We ran r²SCAN on CeKO$_{2}$ [R-3m, rhombohedral] and found that its total magnetic moment per atom is 0.25 μ_B/atom. When CrFe$_{3}$O$_{6}$ [R-3, rhombohedral] is calculated with HSE06, the total magnetic moment per atom is 0.20 μ_B/atom. When MoKF$_{4}$ [Cmcm, orthorhombic] is calculated with PBE, the total magnetic moment per atom is 0.00 μ_B/atom. When Zr4Bi3 [I-43d] is calculated with r²SCAN, the total magnetic moment per atom is 0.00 μ_B/atom. When Sn3O4 [P21/c] is calculated with r2SCAN+rVV10, the total magnetic moment per atom is 0.00 μ_B/atom. When epsilon-FeO(OH) [Pmn21] is calculated with PBE, the total magnetic moment per atom is 0.00 μ_B/atom. When Cr2OsO6 [P42/mnm] is calculated with r2SCAN+U, the total magnetic moment per atom is 0.00 μ_B/atom. When LaSr$_{2}$AsO$_{6}$ [Fm-3m, cubic] is calculated with r2SCANh, the total magnetic moment per atom is 0.00 μ_B/atom. We ran r²SCAN on BeCoO3 [R3m] and found that its total magnetic moment per atom is 0.20 μ_B/atom. When Ti$_{3}$LiO$_{5}$ [Cm, monoclinic] is calculated with r²SCAN, the total magnetic moment per atom is 0.00 μ_B/atom. When In$_{7}$Ni$_{3}$ [Im-3m, cubic] is calculated with r²SCAN, the total magnetic moment per atom is 0.00 μ_B/atom. We ran r²SCAN on TaUN$_{2}$ [P-6m2, hexagonal] and found that its total magnetic moment per atom is 0.69 μ_B/atom.